DFT results

Cs$_2$NaNi$_3$RhTe$_6$ (No. 166) (temperature: 300, bands: hse06, carriers: holes, doping: 19) was studied in AMSET without the carriers' screening of phonons (r2SCAN's bands fitted to HSE06's, with spin-orbit coupling), where its Seebeck coefficient with 10¹⁹ holes per cm³ at 300 K by AMSET equals 499 μV/K, its peak power factor with holes at 300 K by AMSET equals 31.9 μW/(cm K²), its peak power factor with holes at 300 K by AMSET along the best axis equals 43.4 μW/(cm K²), its ratio of the best axis's peak power factor with holes at 300 K by AMSET to the worst axis's at that doping equals 4.7 and its peak figure of merit with holes at 300 K for an assumed lattice equals 0.66. SrZn$_2$Sb$_2$ (No. 62) (temperature: 300, bands: hse06, carriers: holes, doping: 19) was studied in AMSET without the carriers' screening of phonons (r2SCAN's bands fitted to HSE06's, with spin-orbit coupling), where its Seebeck coefficient with 10¹⁹ holes per cm³ at 300 K by AMSET equals 205 μV/K, its peak power factor with holes at 300 K by AMSET equals 5.4 μW/(cm K²), its peak power factor with holes at 300 K by AMSET along the best axis equals 9.3 μW/(cm K²), its ratio of the best axis's peak power factor with holes at 300 K by AMSET to the worst axis's at that doping equals 1.3 and its peak figure of merit with holes at 300 K for an assumed lattice equals 0.12.